- ordered In₀.₇₅Ga₀.₂₅P₀.₅As₀.₅ (space group R3m): r²SCAN θD^el 294.3 K